First-principles data

a-InGaZnO4 cooled at a rate of 270 × 10¹² K/s, O atom (neighbours Ga at 1.85 Å (which has 4 O), In at 2.06 Å (5 O), In at 2.14 Å (6 O)), defect-free quenched configuration #5, spectral broadening 1 eV, measured ZnO peak used as the energy calibration standard; r2SCAN with a full core hole (remark: such values missed their lab check; a learned potential made the glass); onset of the O K-edge absorption (where the cross-section reaches 0.25 Mb) 531.92 eV; centroid of the O K-edge absorption (over 528 to 548 eV) 538.60 eV; peak energy of the O K-edge absorption (1st of 3 peaks) 533.5 eV; peak energy of the O K-edge absorption (2nd of 3 peaks) 540.1 eV; peak energy of the O K-edge absorption (3rd of 3 peaks) 545.3 eV